Simulation summary

## orthorhombic Ca₇As₃N₂ (space group Cmmm, No. 65)
r2SCAN+rVV10 results
DOS at EF: 0.39 per eV per atom

## cubic TaCoIrCu (space group F4̄3m, No. 216)
r2SCAN results
DOS at EF: 0.41 per eV per atom

## tetragonal TiTaPt₂ (space group P4/mmm, No. 123)
r2SCAN results
DOS at EF: 0.55 per eV per atom

## Co6Ni5Rh (space group Cmmm)
r2SCAN results
DOS at EF: 0.80 per eV per atom